[HSE06] NaPaN2 (space group R-3m): calculated smallest valence-to-conduction band separation at the same k-point = 3.82 eV
[r2SCAN] tetragonal CsAuCl3 perovskite: high-frequency dielectric constant = 9.71
[r2SCAN] ScTiH3 (space group R3m): magnetic moment = 0.00 Bohr magnetons per atom
[PBEsol] Sc5S4 (space group P-3m1): V/N = 18.1 Å^3/atom
[PBE] LuAu4Al4 (space group P4/mmm): V/N = 18.3 Å^3/atom
[r2SCAN+rVV10] K5Ti3O6F5 (space group P21): density = 3.30 g/cm3, energy above the convex hull of competing phases = 34 meV/atom, E_coh = 5.30 eV per atom
[r2SCAN] CaCd3 (space group Pm-3m): V/N = 24.6 Å^3/atom
[r2SCAN+rVV10] RbCrCl3 (space group C2/m): magnetic moment = 0.00 Bohr magnetons per atom